First-principles data

Formula & Space group & Functional & Conduction-band effective mass [m_0] & experiment \\
\hline
LaSiP3 & Pna21 & r2SCAN & 0.76 & - \\
monoclinic C$_{13}$H$_{12}$ClN$_{3}$O$_{4}$ & #15 & r2SCAN+rVV10 & 10.00 & - \\
monoclinic Ba$_{2}$InS$_{6}$U & #14 & r2SCAN+rVV10 & 1.90 & - \\
monoclinic EuAt$_{2}$·2H$_{2}$O & #15 & r2SCAN & 0.22 & - \\
tetragonal Cu$_{2}$O$_{2}$S$_{2}$Sr$_{2}$Zn & #139 & r2SCAN & 0.24 & - \\
orthorhombic AgF$_{3}$Mg & #62 & r2SCAN & 0.49 & - \\
monoclinic LaPuRb$_{2}$Te$_{4}$ & #10 & r2SCAN+rVV10 & 8.80 & - \\
trigonal Ag$_{2}$CaP$_{2}$Sr & #164 & r2SCAN & 0.66 & - \\
orthorhombic C$_{8}$H$_{7}$F$_{3}$O & #19 & r2SCAN+rVV10 & 2.80 & - \\
monoclinic BiHoK$_{2}$S$_{4}$ & #10 & r2SCAN+rVV10 & 0.47 & - \\
orthorhombic AsF$_{5}$Tl$_{2}$ & #63 & r2SCAN+rVV10 & 0.65 & - \\
tetragonal caesium tetrachloropalladate(II) & #123 & r2SCAN+rVV10 & 1.60 & - \\
rhombohedral Li$_{6}$NaO$_{6}$Ta & #166 & r2SCAN & 0.76 & - \\
tetragonal lithium yttrium borohydride & #111 & r2SCAN+rVV10 & 3.00 & - \\
RbKGa3 & I4/mmm & r2SCAN & 0.30 & - \\
CsCrOsO$_{6}$ & P312 & r2SCAN & 23.00 & - \\
monoclinic Ba$_{2}$NdO$_{6}$Ru & #12 & r2SCAN & 0.88 & - \\
orthorhombic Bi$_{3}$S$_{6}$Sb & #36 & r2SCAN+rVV10 & 0.73 & - \\
monoclinic Cu$_{2}$O$_{3}$Ra$_{2}$ & #12 & r2SCAN & 0.83 & - \\
MgCrF6 & P312 & r2SCAN+U & 19.00 & - \\
tetragonal AtBaF & #129 & r2SCAN+rVV10 & 0.47 & - \\
monoclinic Hf$_{2}$Na$_{2}$Se$_{6}$Zn & #12 & r2SCAN+rVV10 & 0.69 & - \\
Ca2Al3O6F & P-1 & r2SCAN & 0.47 & - \\
orthorhombic Au$_{2}$GeSe$_{4}$Sr & #23 & r2SCAN+rVV10 & 0.47 & - \\
monoclinic rubidium lanthanum tungstate & #12 & r2SCAN & 6.90 & - \\
monoclinic Ca$_{2}$MnO$_{7}$P & #8 & r2SCAN+U & 3.60 & - \\
monoclinic Al$_{3}$AsSe$_{3}$ & #8 & r2SCAN+rVV10 & 0.38 & - \\
defect chalcopyrite cadmium indium telluride & #82 & r2SCAN+rVV10 & 0.14 & electron mass 0.15 m_e (approximate, nearly independent of composition across the CdIn2Se4-CdIn2Te4 alloys, thermoelectric power) \\
monoclinic C$_{13}$H$_{15}$F$_{3}$N$_{2}$OS & #4 & r2SCAN+rVV10 & 27.00 & - \\
monoclinic B$_{2}$Ba$_{2}$ClHoO$_{6}$ & #11 & r2SCAN & 1.00 & - \\
Ta2FePdSn2 & I-42d & r2SCAN & 1.00 & - \\
tetragonal Ag$_{2}$BeGeO$_{4}$ & #82 & r2SCAN & 0.34 & - \\